MACE-MPA-0 (machine-learned potential) run on SrBePH (space group No. 156) finished: volume = 15 Å3/atom
HSE06 run on TaSi (space group No. 62), -1% uniaxial strain along [001] finished: volume = 15 Å3/atom
r²SCAN+D3(BJ) run on Ga4Se3S (space group No. 186), -1.2% biaxial strain in the (0001) plane finished: volume = 23 Å3/atom
LDA run on AlSiS (space group No. 12) finished: volume = 21 Å3/atom